DFT results

Q: What does r²SCAN+rVV10 give for Eu2Y [I4/mmm]?
A: The maximum local magnetic moment is 7.25 Bohr magnetons, the net magnetization is 0.00 T, the modulus of the electron spin polarization P(EF) is 0.00 % and the E(lowest non-FM order) − E(FM) is -57 meV per magnetic atom.

Task: estimate the r2SCAN result for V3Rh2 [I4/mmm].
Answer: bulk elastic modulus 211 GPa

Q: What does r2SCAN give for YWB4 [Pbam]?
A: The total magnetic moment per atom is 0.00 Bohr magnetons per atom.

Q: What does r2SCAN give for Lu2CdS4 [Fd-3m]?
A: The bulk elastic modulus is 72 GPa.